1. In$_{3}$Ga$_{3}$PAs$_{5}$ in P3m1, trigonal: PET-OMat-S (machine-learned potential) ΔE$_{f}$ -0.26 eV/atom
2. Pb$_{5}$S$_{4}$Se in Immm, orthorhombic: PET-OMAD-S (machine-learned potential) ΔE$_{f}$ -0.54 eV/atom
3. La$_{4}$N$_{2}$S$_{3}$ in Pnnm, orthorhombic: DFT-LDA (remark: doubtful: it includes the strain energy of another functional's geometry) ΔE$_{f}$ -2.09 eV/atom
4. Ga$_{5}$Sb$_{4}$Bi in R3m, rhombohedral: DFT (PBE) ΔE$_{f}$ -0.12 eV/atom
5. cesium thallium trichloride (CsTlCl$_{3}$) in Fm$\bar{3}$m, cubic: MS2 (remark: doubtful: it includes the strain energy of another functional's geometry) ΔE$_{f}$ -1.39 eV/atom
6. PbSnO$_{2}$ in P4mm, tetragonal, sheet, 1-layer-thick film: DFT-LDA (remark: doubtful: it includes the strain energy of another functional's geometry) ΔE$_{f}$ -1.32 eV/atom
7. GaYO$_{3}$ in R$\bar{3}$c, rhombohedral: DFT (PBE) ΔE$_{f}$ -2.65 eV/atom
8. MoOS in P4/nmm, tetragonal: PBE+D3(BJ) ΔE$_{f}$ -0.90 eV/atom
9. NbVO$_{5}$ in Pmn2$_{1}$, orthorhombic: DFT (PBE) ΔE$_{f}$ -2.48 eV/atom
10. wurtzite BeTe in P63mc: DFT (PBEsol) (remark: doubtful: it includes the strain energy of another functional's geometry) ΔE$_{f}$ -0.34 eV/atom
11. vanadium diselenide (VSe$_{2}$) in P$\bar{3}$m1, trigonal, sheet, 1-layer-thick film: PBE+D3(BJ) (remark: not the ground state) ΔE$_{f}$ -0.57 eV/atom
12. InGa2Al3N6 in Cm: PET-OMat-S (machine-learned potential) ΔE$_{f}$ -0.85 eV/atom
13. Ti4Ni4Ge2PtSi in Pm: DFT (PBEsol) (remark: doubtful: it includes the strain energy of another functional's geometry) ΔE$_{f}$ -0.70 eV/atom
14. Si$_{3}$GeC$_{2}$ in Cc, monoclinic: PET-OMat-S (machine-learned potential) ΔE$_{f}$ 0.11 eV/atom
15. tungsten sulfoselenide (WSeS) in C2/m, monoclinic, sheet, 1-layer-thick film: rev-vdW-DF2 ΔE$_{f}$ -0.70 eV/atom
16. InGa2Sb3Te9, sheet: DFT (PBEsol) ΔE$_{f}$ -0.11 eV/atom